Relaxed structures from a DFT study of an ordered monolayer of the aminosilane C8H21NSi (O-H* + R-SiMe2(NMe2) → O-SiMe2R* + HNMe2, R = butyl) on hydroxylated monoclinic HfO2(001), with 7.6 bridging OH per nm²; 2.53 molecules per nm², 2 per cell

They can include metastable forms, forms that only their symmetry keeps from distorting, and reference structures, such as a clean host or a free molecule. Many lattices were held, and may come from another functional. Learned potentials proposed many of the starting structures, and made any amorphous part.

A slab (12 C, 40 H, 24 Hf, 54 O and 2 Si atoms), relaxed in rev-vdW-DF2 with the first 27 atoms held:
132
Lattice="-10.179 5.1842 0 -5.0895 -5.1842 0 0 0 42" pbc="T T F"
H -6.889 -3.223 1
H -11.978 1.961 1
H -6.889 1.961 1
O -6.349 -3.861 1.472
O -11.438 1.323 1.472
O -6.349 1.323 1.472
H -14.704 0.193 1.64
H -9.615 0.193 1.64
H -4.525 0.193 1.64
O -10.929 -1.299 1.774
O -5.84 -1.299 1.774
O -10.929 3.885 1.774
O -14.081 0.791 2.099
O -8.992 0.79 2.099
O -3.902 0.79 2.099
Hf -12.275 -0.218 2.691
Hf -7.185 -0.218 2.691
Hf -2.096 -0.218 2.691
Hf -5.11 -2.779 2.924
Hf -10.2 2.405 2.924
Hf -5.11 2.405 2.924
O -8.446 -1.747 3.217
O -3.356 -1.747 3.217
O -8.446 3.437 3.217
O -6.588 -3.959 4.028
O -11.677 1.225 4.028
O -6.588 1.225 4.028
O -11.233 -1.296 4.313
O -6.144 -1.294 4.312
O -11.23 3.887 4.309
O -4.279 -3.534 4.845
O -9.365 1.643 4.84
O -4.28 1.652 4.843
Hf -7.714 -2.411 5.204
Hf -2.624 -2.411 5.205
Hf -7.714 2.77 5.206
Hf -5.478 -4.972 5.659
Hf -10.571 0.216 5.662
Hf -5.48 0.217 5.661
O -3.778 -0.905 5.933
O -8.871 4.266 5.943
O -8.878 -0.925 5.953
O -7.049 -3.856 6.604
O -12.142 1.326 6.604
O -7.049 1.329 6.606
O -1.46 -1.352 6.874
O -11.641 -1.345 6.89
O -6.553 -1.346 6.881
O -9.82 0.895 7.544
O -4.742 -4.312 7.552
O -4.734 0.891 7.556
Hf -13.211 -0.241 7.829
Hf -8.117 -0.231 7.826
Hf -3.027 -0.234 7.821
Hf -5.895 -2.793 8.276
Hf -10.978 2.398 8.279
Hf -5.885 2.403 8.291
O -9.312 -1.668 8.646
O -4.19 -1.735 8.566
O -9.287 3.468 8.613
O -7.477 -3.894 9.183
O -12.546 1.269 9.181
O -7.464 1.281 9.188
O -1.901 -1.222 9.437
O -12.087 -1.242 9.471
O -7 -1.231 9.454
O -5.196 -3.409 10.277
O -10.28 1.767 10.296
O -5.209 1.809 10.293
Hf -3.41 -2.419 10.514
Hf -8.512 -2.39 10.577
Hf -8.498 2.755 10.557
Hf -11.516 0.197 10.816
Hf -6.42 0.213 10.798
Hf -1.373 0.235 10.807
O -4.533 -0.717 11.149
O -9.704 4.433 11.26
O -9.662 -0.749 11.392
H -14.15 -0.067 11.603
H -3.922 -0.018 11.552
H -9.011 -0.043 11.709
O -7.856 1.231 11.728
O -2.844 1.246 11.699
O -12.906 1.283 11.714
O -7.075 -1.412 12.023
O -12.366 -1.343 12.029
O -2.156 -1.349 11.997
H -11.764 3.186 12.445
H -5.171 -3.807 13.027
Si -6.556 -1.811 13.581
H -4.143 -1.351 13.649
H -4.981 0.185 13.647
H -5.438 2.225 13.653
H -9.564 2.489 13.731
Si -7.394 3.722 13.707
C -5.95 -3.588 13.785
H -1.647 0.832 13.757
H -12.393 0.993 14.035
H -9.848 4.238 13.999
C -5.017 -0.828 14.08
H -10.787 0.259 14.231
H -6.886 1.353 14.21
C -9.173 3.399 14.22
C -6.334 2.299 14.289
H -8.856 -2.065 14.496
C -11.861 0.138 14.488
C -7.981 -1.45 14.746
H -8.286 -0.392 14.676
H -5.428 -3.661 14.757
H -5.999 2.425 15.332
H -9.206 3.214 15.308
H -2.664 -0.711 15.523
H -3.392 0.896 15.484
C -4.821 -0.713 15.601
H -7.71 -1.658 15.795
H -5.631 -0.106 16.047
C -3.469 -0.094 15.966
C -12.03 0.176 16.015
H -4.894 -1.712 16.077
H -11.867 2.326 16.16
H -13.108 0.118 16.264
H -11.562 -0.712 16.482
H -10.356 1.461 16.463
C -11.444 1.434 16.66
C -3.251 0.045 17.472
H -2.259 0.468 17.701
H -4.01 0.707 17.923
H -3.32 -0.933 17.975
C -11.7 1.509 18.164
H -12.781 1.506 18.383
H -11.272 2.422 18.605
H -11.255 0.645 18.686

A slab (12 C, 40 H, 24 Hf, 54 O and 2 Si atoms), relaxed in rev-vdW-DF2 with the first 27 atoms held:
132
Lattice="-10.179 5.1842 0 -5.0895 -5.1842 0 0 0 42" pbc="T T F"
H -6.889 -3.223 1
H -11.978 1.961 1
H -6.889 1.961 1
O -6.349 -3.861 1.472
O -11.438 1.323 1.472
O -6.349 1.323 1.472
H -14.704 0.193 1.64
H -9.615 0.193 1.64
H -4.525 0.193 1.64
O -10.929 -1.299 1.774
O -5.84 -1.299 1.774
O -10.929 3.885 1.774
O -14.081 0.791 2.099
O -8.992 0.79 2.099
O -3.902 0.79 2.099
Hf -12.275 -0.218 2.691
Hf -7.185 -0.218 2.691
Hf -2.096 -0.218 2.691
Hf -5.11 -2.779 2.924
Hf -10.2 2.405 2.924
Hf -5.11 2.405 2.924
O -8.446 -1.747 3.217
O -3.356 -1.747 3.217
O -8.446 3.437 3.217
O -6.588 -3.959 4.028
O -11.677 1.225 4.028
O -6.588 1.225 4.028
O -11.234 -1.295 4.314
O -6.141 -1.297 4.308
O -11.233 3.888 4.313
O -4.275 -3.541 4.841
O -4.277 1.646 4.841
O -9.37 1.65 4.844
Hf -7.713 -2.413 5.203
Hf -2.623 -2.416 5.206
Hf -7.716 2.772 5.206
Hf -5.479 -4.97 5.662
Hf -10.571 0.217 5.663
Hf -5.478 0.213 5.657
O -8.871 -0.91 5.934
O -3.784 -0.925 5.947
O -8.876 4.262 5.954
O -7.049 -3.859 6.601
O -12.142 1.326 6.61
O -7.049 1.326 6.6
O -6.549 -1.35 6.871
O -11.645 -1.347 6.888
O -1.46 -1.349 6.886
O -4.729 -4.289 7.55
O -4.737 0.879 7.546
O -9.825 0.89 7.554
Hf -13.208 -0.235 7.835
Hf -8.12 -0.237 7.819
Hf -3.027 -0.238 7.825
Hf -5.883 -2.779 8.278
Hf -10.977 2.398 8.295
Hf -5.897 2.388 8.276
O -9.291 -1.725 8.579
O -4.206 -1.693 8.631
O -9.304 3.499 8.638
O -7.452 -3.907 9.174
O -12.556 1.277 9.197
O -7.475 1.284 9.174
O -6.998 -1.231 9.43
O -12.088 -1.239 9.473
O -1.907 -1.237 9.457
O -5.188 -3.397 10.3
O -10.297 1.797 10.298
O -5.194 1.76 10.277
Hf -8.509 -2.423 10.521
Hf -3.403 -2.415 10.571
Hf -8.507 2.777 10.576
Hf -11.519 0.208 10.813
Hf -6.45 0.212 10.794
Hf -1.333 0.213 10.795
O -9.639 -0.723 11.177
O -4.61 -0.756 11.33
O -9.656 4.441 11.344
H -3.962 -0.058 11.649
H -9.015 -0.035 11.574
H -14.1 -0.041 11.673
O -12.945 1.245 11.74
O -7.895 1.227 11.689
O -2.742 1.268 11.706
O -7.243 -1.364 11.989
O -2.135 -1.345 11.997
O -12.225 -1.405 12.065
H -6.686 -2.009 12.459
H -9.439 -1.722 13.53
H -10.084 2.477 13.546
H -5.489 -4.607 13.672
Si -11.915 -1.628 13.716
Si -1.997 -1.38 13.671
H -9.953 -0.075 13.795
H -6.256 1.102 13.922
H -11.49 1.453 13.947
H -4.161 -2.534 14.063
C -10.143 -1.11 14.121
H -4.343 -0.773 14.099
C -11.01 2.419 14.143
H -7.14 -4.115 14.153
C -1.296 0.274 14.242
H -13.352 0.376 14.152
H -7.992 1.359 14.188
C -3.697 -1.603 14.445
C -6.998 1.794 14.357
C -13.121 -0.556 14.69
H -8.978 4.097 14.869
H -10.729 2.449 15.209
H -0.974 0.207 15.296
H -7.968 -2.367 15.398
H -6.813 1.831 15.447
H -4.319 1.795 15.435
C -9.803 -1.267 15.624
H -12.701 -0.289 15.674
C -8.942 -2.502 15.903
C -3.665 -1.624 15.981
H -9.26 -0.373 15.983
H -10.717 -1.322 16.247
H -5.569 -2.6 16.283
H -3.068 -2.488 16.332
H -5.657 -0.834 16.257
H -3.144 -0.721 16.355
C -5.052 -1.684 16.626
C -8.727 -2.759 17.392
H -8.052 -3.613 17.566
H -8.285 -1.878 17.886
H -4.593 2.206 17.897
C -4.988 -1.658 18.152
H -4.406 -2.511 18.538
H -4.502 -0.735 18.51
H -5.99 -1.706 18.605

A slab (12 C, 40 H, 24 Hf, 54 O and 2 Si atoms), relaxed in rev-vdW-DF2 with the first 27 atoms held:
132
Lattice="-10.179 5.1842 0 -5.0895 -5.1842 0 0 0 42" pbc="T T F"
H -6.889 -3.223 1
H -11.978 1.961 1
H -6.889 1.961 1
O -6.349 -3.861 1.472
O -11.438 1.323 1.472
O -6.349 1.323 1.472
H -14.704 0.193 1.64
H -9.615 0.193 1.64
H -4.525 0.193 1.64
O -10.929 -1.299 1.774
O -5.84 -1.299 1.774
O -10.929 3.885 1.774
O -14.081 0.791 2.099
O -8.992 0.79 2.099
O -3.902 0.79 2.099
Hf -12.275 -0.218 2.691
Hf -7.185 -0.218 2.691
Hf -2.096 -0.218 2.691
Hf -5.11 -2.779 2.924
Hf -10.2 2.405 2.924
Hf -5.11 2.405 2.924
O -8.446 -1.747 3.217
O -3.356 -1.747 3.217
O -8.446 3.437 3.217
O -6.588 -3.959 4.028
O -11.677 1.225 4.028
O -6.588 1.225 4.028
O -11.233 -1.294 4.313
O -6.141 -1.297 4.308
O -11.233 3.887 4.312
O -4.276 -3.54 4.841
O -9.37 1.652 4.843
O -4.28 1.652 4.845
Hf -7.714 -2.411 5.204
Hf -2.624 -2.415 5.205
Hf -7.714 2.772 5.204
Hf -5.481 -4.97 5.661
Hf -10.569 0.217 5.661
Hf -5.478 0.213 5.658
O -8.868 -0.905 5.933
O -3.781 -0.917 5.94
O -8.877 4.26 5.953
O -7.051 -3.858 6.603
O -12.14 1.328 6.607
O -7.049 1.329 6.604
O -11.643 -1.345 6.885
O -6.55 -1.35 6.872
O -1.461 -1.347 6.886
O -4.732 -4.293 7.546
O -9.822 0.892 7.555
O -4.742 0.872 7.553
Hf -13.207 -0.233 7.828
Hf -8.117 -0.235 7.822
Hf -3.031 -0.241 7.826
Hf -5.889 -2.785 8.277
Hf -10.975 2.402 8.29
Hf -5.895 2.391 8.278
O -9.28 -1.733 8.568
O -4.197 -1.718 8.606
O -9.31 3.511 8.645
O -7.457 -3.913 9.179
O -12.553 1.279 9.188
O -7.477 1.288 9.184
O -6.99 -1.223 9.437
O -12.091 -1.232 9.461
O -1.907 -1.24 9.461
O -5.191 -3.411 10.292
O -10.301 1.809 10.295
O -5.196 1.772 10.277
Hf -8.499 -2.421 10.516
Hf -3.408 -2.429 10.55
Hf -8.515 2.795 10.58
Hf -11.511 0.213 10.803
Hf -6.464 0.235 10.807
Hf -1.336 0.202 10.807
O -9.624 -0.723 11.152
O -4.615 -0.754 11.253
O -9.661 4.44 11.385
H -3.972 -0.07 11.598
H -9.013 -0.023 11.553
H -14.099 -0.036 11.701
O -12.951 1.232 11.728
O -7.937 1.246 11.698
O -2.726 1.28 11.715
O -12.166 -1.404 12.041
O -7.246 -1.349 12
O -2.183 -1.345 12.009
H -6.669 -1.992 12.448
H -5.218 1.365 12.971
H -10.117 0.183 13.549
Si -11.644 -1.807 13.597
H -4.519 -2.44 13.66
Si -2.262 -1.419 13.689
H -9.225 -1.304 13.741
H -10.517 2.23 13.677
H -6.766 0.845 13.756
C -5.961 1.593 13.762
H -5.621 -4.813 14.005
H -4.616 -0.714 14.036
C -10.128 -0.774 14.096
H -2.185 1.035 14.176
H -12 1.388 14.189
C -4.046 -1.633 14.256
C -11.429 2.321 14.288
C -1.545 0.168 14.4
H -8.81 2.999 14.567
H -13.455 -0.466 14.675
H -5.399 1.5 14.707
C -7.98 3.689 14.775
H -11.123 2.441 15.339
H -1.441 0.076 15.495
H -6.251 -2.507 15.597
C -9.973 -0.461 15.597
C -4.164 -1.976 15.75
H -9.144 0.265 15.722
H -7.677 3.539 15.824
H -3.754 -2.988 15.929
H -10.876 0.051 15.976
H -8.801 -2.21 16.103
H -5.968 -0.88 16.223
C -5.603 -1.923 16.274
H -3.542 -1.288 16.356
H -10.525 -2.378 16.463
C -9.681 -1.665 16.495
C -5.729 -2.457 17.699
H -5.394 -3.507 17.753
C -9.436 -1.249 17.945
H -8.573 -0.567 18.019
H -6.766 -2.417 18.062
H -5.106 -1.876 18.4
H -10.312 -0.719 18.354
H -9.237 -2.116 18.593
